First-principles data

| Formula | Case | Theory | Remark | Arrhenius activation energy for reaction from the adsorbed state (250 °C) [eV] | log k (base 10, k in s⁻¹) for the surface reaction from the adsorbed state at 250 °C | log10 kr (reverse reaction, kr in s⁻¹) at 250 °C | log10 of the reaction probability per surface collision at 250 °C |
|---|---|---|---|---|---|---|---|
| β-Si₃N₄(0001) with 6.0 OH/nm² and 6.0 NH/nm² | reaction O-H* + Mo(NtBu)2(NMe2)2 → O-Mo(NtBu)2(NMe2)* + HNMe2 (Mo(NtBu)2(NMe2)2 = bis(tert-butylimido)bis(dimethylamido)molybdenum), 1.50 nm² cell, gas at 10 Pa | transition-state theory on ωB97M-V//r²SCAN+rVV10 | r2SCAN+rVV10 missed its lab check on sticking probabilities; a lower path may exist; the saddle may be that of another motion; the slab has a lower form | 0.14 | 10.4 | 6.7 | -0.3 |